Calculated properties

4H-carborundum in P6_3mc, #186, pair made of Si-site Ga and Si-site Sc (Ga_Si–Sc_Si), 4H polytype, charge -1, spin 1/2, on the hexagonal site of Si and the quasi-cubic site of Si, about Cs symmetry, nucleus: Si with 4 C at 1.83 to 1.88 Å, 1.83 Å from the atom with the most spin, mean of 2 alike; HSE06 (remark: the isotropic part lacks core polarization); principal ²⁹Si hyperfine value (smallest in size) 27.7 MHz; principal ²⁹Si hyperfine value (middle in size) 28.0 MHz; principal ²⁹Si hyperfine value (largest in size) 29.4 MHz